A mercury atom occupying an aluminum lattice site (Hg_{Al}) in ordered Ga0.5Al0.5N in C222 (-1.5% equibiaxial strain in (110) ∥ cubic {100}, replacing 1 in every 8) was studied in PBE+D3(BJ) (remark: doubtful: the moment doesn't fit the electron count, so bands are partly filled on this k-mesh), where its net spin magnetisation per cell equals 0.829 Bohr magnetons and its maximum local spin moment equals 0.081 Bohr magnetons.
A bismuth atom occupying a tin lattice site (Bi_{Sn}) (4-fold site) in Sn2Si4C3Ge3 in P3m1 (on 1 of 6 sublattice sites) was studied in DFT (r2SCAN), where its a equals 3.684 Å, its c-axis length equals 18.18 Å, its doped-site bond distance d_avg, averaged over the 4 nearest neighbours equals 2.423 Å and its ΔV/V (per-atom volumes) equals 1.516 %.
The (001) facet of indium monobismuthide (InBi) in P4/nmm (9.8 Å thick film) was studied in DFT-PBE (remark: doubtful), where its DOS near E_F (about ±0.2 eV) equals 0.322 states/eV per atom.
Within DFT (r2SCAN), ZrTiN in Pmn21 is found to have a DOS near E_F (about ±0.4 eV) of 0.484 states/eV per atom.
AlInNSb in R3m was studied in DFT-PBE, where its DOS near E_F (about ±0.4 eV) equals 0.247 states/eV per atom.
the WTiO5 (100) surface in Pmn21 (9.5 Å thick film) was studied in vdW-DF-C09 (remark: doubtful: it includes the strain energy of another functional's geometry), where its γ_surf equals 1.0 J/m2.
Within DFT-PBE, the (10-10) surface of wurtzite SiGe in P63mc (16.9 Å film, hydrogen-capped) is found to have an E_vac − E_VBM of 4.3 eV.
Within DFT-PBE, the (11-20) surface of GaScN2 in R3m (5.0 Å film) is found to have a calculated energy band gap of 1.2 eV.
Within DFT-PBEsol, the AgLi (10-10) surface in P63/mmc (12.7 Å thick film) (remark: doubtful: it includes the strain energy of another functional's geometry) is found to have a γ_surf of 0.8 J/m2.
the Al3P2As (100) surface in Imm2 (11.8 Å thick film) was studied in DFT-PBE, where its calculated direct band gap equals 1.410 eV.
A nitrogen atom occupying an oxygen lattice site (N_{O}) (6-fold site) in strontium gallium tantalate (Sr2GaTaO6) in I4/m (on 1 of 24 sublattice sites) was studied in DFT-PBE, where its calculated largest E_g near the Fermi energy equals 3.452 eV and its calculated highest occupied to lowest unoccupied eigenvalue gap equals 0.000 eV.
GeBi2S2Te2 in R3m was studied in DFT (LDA), where its lowest optical-branch frequency at the BZ center (negative for an imaginary mode) equals 39.45 cm-1.
Within DFT-PBE, neutral interstitial copper (Cu_{i}) in ordered YSc0.5In0.5N2 in C2/m (pure-element reservoirs, 32-atom supercell) (remark: doubtful: it includes the strain energy of another functional's geometry) is found to have an energy of formation of 4.6 eV.
ordered Zn0.5Cd0.5Se in P-4m2 was studied in hybrid DFT (HSE06) (remark: doubtful: it includes the strain energy of another functional's geometry), where its mixing enthalpy with respect to P4/nmm ZnSe and P4/nmm CdSe equals 59.29 meV per atom.
Within DFT (LDA), Ti3ScN4 in Pm-3m is found to have a calculated energy band gap of 0.0 eV.
Within DFT (r2SCAN), ordered Ge0.25Si0.75O2 in P2/m is found to have an a of 4.237 Å, a length of lattice vector b of 2.720 Å and a c-axis length of 8.496 Å.
Within DFT (LDA), HfSSe in P2/m is found to have a harmonic average of the effective mass of holes over crystal directions of 0.250 m0.
Mg2CdC3N6 in C2/m was studied in DFT-PBEsol, where its m_e* equals 1.05 m0.
Within HSE06@PBE, a (110)-oriented film of aluminium antimonide (AlSb) (~9 Å thick) is found to have a conduction band minimum below the vacuum level of 3.8 eV.
ZrTe2 in P-3m1 was studied in LDA (VWN), where its calculated energy band gap equals 0.0 eV.
IrTiSi2 in P21/m was studied in LAK, where its DOS near E_F (about ±0.4 eV) equals 0.477 states/eV per atom.
An ultrathin sheet of MoZrS4 in Pmmn (2 layers thick) was studied in DFT-PBE, where its workfunction equals 6.2 eV.
The (11-20) surface of In2AlPSb2 in P3m1 (6.5 Å film) was studied in DFT-PBEsol, where its γ_surf equals 0.4 J/m2.
A (110)-oriented film of muriate of potash (KCl) (about 9 Å thick, with rubidium in place of the outermost potassium) was studied in DFT-PBE, where its ⟨d_NN⟩ equals 3.154 Å, its separation of the outermost nuclei along the surface normal equals 6.811 Å and its separation between a replacement atom and the closest atom in the rest of the thin film equals 3.176 Å.
W substituting for Nb in Ca2BiNbO6 in Amm2 (1 in 4) was studied in DFT-PBE, where its substitution energy E_sub equals 3.0 eV.
Within DFT-PBE, the TiGeSi (010) surface in Imm2 (8.7 Å thick film) is found to have a ⟨d_NN⟩ of 2.663 Å, a slab thickness between the outermost nuclei of 7.199 Å and a shortest interatomic contact of 2.617 Å.
the Al2Hf6CN (110) surface in C2/m (6.3 Å thick film) was studied in DFT-PBEsol, where its workfunction equals 3.5 eV.
Al2BP3 in Pm was studied in SevenNet-0+D3(BJ) (machine-learned potential), where its average volume per atom equals 17 Å3/atom.
the ordered Hf0.5Zr0.5Si0.5Ge0.5 (100) surface in Pmn21 (5.7 Å thick film) was studied in DFT-PBE, where its calculated energy band gap equals 0.0 eV.
Within DFT-PBE, the wurtzite aluminium arsenide (11-20) surface in P63mc (12.1 Å thick film) is found to have a conduction band minimum below the vacuum level of 3.8 eV. Experimentally, AlAs (zincblende, F-43m) has an electron affinity of 3.5 eV (298 K).
NiLiO6I in P312 was studied in PET-MAD-S 1.6 (machine-learned potential), where its stiffness matrix element C44 equals 13.59 GPa and its Poisson's ratio ν_H in the Hill approximation equals 0.279.
Within DFT-PBEsol, ordered Hf0.5Zr0.5N in P-6m2 is found to have a DOS near E_F (about ±0.2 eV) of 0.259 states/eV per atom, a G_H of 166.1 GPa, an E_VRH of 414.5 GPa, a stiffness matrix element C11 of 528.6 GPa, a stiffness matrix element C12 of 152.2 GPa and a stiffness matrix element C13 of 135.6 GPa.